F on O's site next to interstitial H in monoclinic HfO2 in P21/c (charge 0, at a 3-fold site of O, C1 symmetry, local vibrational mode: the highest of 3) was studied in HSE06 at r2SCAN's lattice, where its harmonic wavenumber equals 1421 cm^-1.
Within PBEsol at r2SCAN's lattice, the aluminum–hydrogen complex (Al_Si–H_i) in hafnon (HfSiO4) (charge 0, C1 symmetry, local vibrational mode: the highest of 4, mainly a stretch of O-H) (remark: rough, as the stretch pulls hard on its neighbours) is found to have a harmonic wavenumber of 3115 cm^-1.